Computed values

* NbSi2 in P6222, #180, 0.2 atomic percent excess niobium: PBEsol + transition-state theory with r²SCAN vibrations (remark: the same calculation in r2SCAN missed its lab check on diffusion in compounds; a lower path may exist) E_a(Nb, ⊥ c, 300 °C) for net transport, non-tracer 2.11 eV, log10 of the mass-transport (not tracer) diffusion coefficient of Nb in cm²/s at 100 °C in the basal plane -34.5, log10 of the mass-transport (not tracer) diffusion coefficient of Nb in cm²/s at 300 °C in the basal plane -24.4, log10 of the mass-transport (not tracer) diffusion coefficient of Nb in cm²/s at 400 °C in the basal plane -21.6